First-principles data

r²SCAN predicts that an In atom (with a share of the trapped electrons; neighbours O at 2.10, 2.24, 2.28 and 2.46 Å; nearest metal Ga at 2.62 Å; 2.2 Å from the defect) at an O vacancy holding one H (charge -1; as H on metal; the missing O was bonded to 3 In and 1 Ga; nearest metals Ga at 1.8 Å, In at 2.2 Å, In at 2.4 Å, In at 2.5 Å and Ga at 3.4 Å) in amorphous InGaZnO_x (In/Ga/Zn molar ratio 2/1/2) (remark: not checked against measurements; a learned potential made the glass; it may ionize in a larger cell; metals trap two of the electrons, and in HSE06 such forms are almost never as stable as charge +1; without the cell's charged background, about 0.2 eV higher per unit of positive charge; with the core hole its sign may differ) has an In 1s binding energy shift in the initial-state approximation, relative to the In mean in the pristine film of 0.15 eV and an initial-state indium 1s core-electron binding energy minus that of the same atom without the defect of -0.20 eV.